DFT results

compound  symmetry  theory  result
PtSe4SiTl2  I4/mcm, No. 140  HSE  calculated least direct gap 1.33 eV
Ag5Cu3S4  R-3m  HSE  calculated band gap 1.30 eV
HfMoTi  Imma, No. 74  r²SCAN  energy above competing phases 27 meV/atom; states at Fermi level 1.33 per eV per atom
SbB5O8F2  Cmc21  G0W0@r2SCAN  least direct gap by G0W0 from r2SCAN 7.77 eV; excess of the least direct gap over the band gap by G0W0 from r2SCAN 0.00 eV